Simulation summary

According to HSE06 on r²SCAN geometries, Mg-doped AlAs (F-43m, 6.8×10²⁰ cm⁻³, 3.12% of Al sites substituted) (periodic array of neutral dopants, at the undoped r2SCAN lattice, no spin-orbit coupling) (remark: not checked against measurements) has a number of free holes per dopant of 1 and a calculated band gap of the undoped host of 2.086 eV. According to r²SCAN on r²SCAN+rVV10 geometries, γ-InSe (R3m) doped with Cd on 3.12% of the In sites (5.3×10²⁰ cm⁻³) (bulk layered crystal, periodic array of neutral dopants, site beside 3 Se and 1 In (in its layer's lower half, along z), at the undoped r2SCAN+rVV10 lattice, site symmetry 3m, no spin-orbit coupling) (remark: not checked against measurements; another form is close in energy, and other methods may prefer it) has a number of free holes per dopant of 1. According to DFT (r2SCAN), Hg-doped InP (F-43m, 6.1×10²⁰ cm⁻³, 3.12% of In sites substituted) (periodic array of neutral dopants, at the undoped r2SCAN+rVV10 lattice, no spin-orbit coupling) (remark: not checked against measurements) has a number of free holes per dopant of 1. At the TASK on r²SCAN geometries level, Be-doped InSb (F-43m, 9.0×10²⁰ cm⁻³, 6.25% of In sites substituted) (periodic array of neutral dopants, at the undoped r2SCAN+rVV10 lattice, no spin-orbit coupling) (remark: not checked against measurements) shows a number of free holes per dopant of 1. At the DFT (r2SCAN) level, GaP (F-43m) with Cd on 3.12% of the Ga sites (7.7×10²⁰ cm⁻³) (periodic array of neutral dopants, at the undoped r2SCAN lattice, no spin-orbit coupling) (remark: not checked against measurements) shows a number of free holes per dopant of 1.